First-principles data

According to GGA-PBEsol, Ti substituting for Ta in Li2TaNbO6 (R3) (1 in 4) has a substitution energy E_sub of 2.39 eV.

According to PET-MAD-S 1.6+D3(BJ) (machine-learned potential), the (10-11) T2-MgAl2C2 surface (5.2 Å thick layer) has a specific surface energy of 1.78 J m⁻².